Computed values

When the (010) titanium monosilicide surface [Cmmm, no. 65] (10.3 Å film) is calculated with r2SCAN meta-GGA, the calculated band gap Eg is 0.00 eV. In the lab, bulk TiSi (Pnma) shows a band gap of 0 eV (metallic, no gap).